When YCo2Ge2 (I4/mmm) is calculated with r2SCAN, the magnetic moment is 0.0 μB/atom. When LiCdGe (P21/c) is calculated with r2SCAN, the magnetic moment is 0.0 μB/atom. We ran r2SCAN on Pd6Pt3Cu (P21/m) (remark: the magnetic order is undecided) and found that its magnetic moment is 0.2 μB/atom. When Ag2CdGeTe3Se (Cm) is calculated with HSE06+D3, the magnetic moment is 0.0 μB/atom. When La3ZnAlS7 (P63) is calculated with HSE06, the magnetic moment is 0.0 μB/atom. We ran r2SCAN+rVV10 on PtSnS (P213) and found that its magnetic moment is 0.0 μB/atom. When CoFe8Ga7Te8O48 (P312) is calculated with HSE06, the magnetic moment is 0.0 μB/atom. When LiSr2Zn (Amm2) is calculated with r2SCAN, the magnetic moment is 0.0 μB/atom.